Computed values

Task: estimate the SevenNet-0+D3(BJ) (machine-learned potential) result for ordered Mg0.25Zn0.75O [P3m1, No. 156] (biaxially strained by -1.5% in the (10-10) plane).
Answer: volume 11.9 Å³/atom

Task: estimate the PET-OMat-S (machine-learned potential) result for Ag5NiSn2 intermetallic [Pmm2, No. 25] (+0.8% uniaxial strain parallel to [001]).
Answer: volume 18.4 Å³/atom

Task: estimate the GGA-PBEsol result for Pb4Sb2O [I4/mmm, No. 139] (remark: doubtful).
Answer: density of states within about 0.2 eV of the Fermi level 0.143 states/eV per atom

Task: estimate the r²SCAN result for lanthanum iridium germanide (LaIr3Ge2) [P6/mmm, No. 191].
Answer: density of states within about 0.2 eV of the Fermi level 0.305 states/eV per atom

Q: What does AM05 give for Ge2InNbO6 [Amm2, No. 38]?
A: The hole mass (harmonic mean over directions) is 0.985 m_e.

Q: What does GGA-PBEsol give for a sheet of ZrSnS4?
A: The mean distance to the nearest neighbour is 2.545 Å, the height between the outermost atoms is 2.931 Å, the lattice constant a is 3.625 Å, the lattice constant b is 6.371 Å and the mean distance from the S site to its 3 nearest neighbours is 2.567 Å.

Task: estimate the GGA-PBEsol result for In2GaAl3P6 [Cm] (-1% uniaxial strain along [010]).
Answer: calculated smallest direct gap 1.428 eV

Q: What does MACE-MPA-0 (machine-learned potential) give for cobalt nickel tin sulfide (CoNiSnS4) [Cm, No. 8]?
A: The formation energy is -0.33 eV/atom.

Q: What does GGA-PBEsol give for Ti5Ga4 intermetallic [P63/mcm, No. 193] (-2.4% (0001) biaxial strain, out-of-plane dimension fixed)?
A: The density of states within about 0.4 eV of the Fermi level is 1.006 states/eV per atom, the energy relative to the unstrained cell is 19.25 meV/atom and the mean in-plane stress, positive in tension is -8.909 GPa.

Q: What does DFT-LDA give for ordered Ge0.75Si0.25 [P3m1, No. 156] (+1.5% (0001) biaxial strain, out-of-plane dimension fixed) (remark: without LO-TO splitting)?
A: The highest zone-center phonon frequency is 396 cm-1.

Q: What does PET-OMat-S+D3(BJ) (machine-learned potential) give for TiSiC2 [R3m, No. 160] (biaxially strained by +1.5% in the (0001) plane)?
A: The volume is 11.9 Å³/atom.

Task: estimate the GGA-PBE result for ordered Zn0.5Hg0.5Se0.5Te0.5 [P3m1, No. 156].
Answer: elastic constant C44 14.44 GPa, Poisson's ratio (Hill average) 0.330, longitudinal speed of sound in a polycrystal 3.057 km/s, transverse speed of sound in a polycrystal 1.539 km/s and elastic Debye temperature 165.4 K